First-principles data

We ran r²SCAN on Si segregant at the Al-terminated Rh(111)/α-Al2O3(0001) coincidence interface (substituting at the Rh site of greatest compression, areal density one solute per 0.75 nm², 3:1 cell matching, rotation angle 30°, Al2O3 in-plane strains of -2.2% and -2.2%) (remark: not checked against measurements; an idealized interface, with no sites tried inside the Al2O3; the cell's two interfaces act on each other across the thin layer; the host has moments that may be an artifact) and found that its segregation energy from a substitutional site in bulk Rh (negative if bound) is -0.15 eV.